vdW-DF3-opt2 predicts that Th<sub>3</sub>N<sub>2</sub>S<sub>2</sub>F<sub>2</sub> (space group I-4m2) has a density of 8.93 g/cm³ and an energy above competing phases of 33 meV/atom.
PBE-D3(BJ) predicts that SiO<sub>2</sub> (ATO, 230 K, 3.5 bar) has an energy above the quartz form of 8.5 kJ/mol per T.
HSE06, with the vacuum from r2SCAN+rVV10 predicts that TiGe<sub>3</sub>O<sub>8</sub>(001) surface (space group P-4m2) (against: Si) has an ionisation energy by HSE06 of 9.51 eV and an electron affinity by HSE06 of 4.81 eV.
r2SCAN+rVV10 predicts that LiBiS<sub>2</sub> (space group I4<sub>1</sub>/amd) has a net magnetic moment of 0.00 μB/atom.